Computed values

CaNa₂S₂ (P3̄m1, trigonal) by B1WC => calculated smallest direct gap 4.048 eV
ZnCdGeSe4 (I-4) by DFT-LDA => calculated smallest direct gap 1.290 eV
CdHg₃S₄ (I4̄2m, tetragonal) by HSE06 hybrid DFT => calculated smallest direct gap 0.816 eV
BaCa₂P₂ (P3̄m1, trigonal), uniaxial [112̄0] strain of +3% by r2SCANh => calculated smallest direct gap 2.365 eV, energy relative to the unstrained cell 4.776 meV/atom, uniaxial stress, positive in tension 1.662 GPa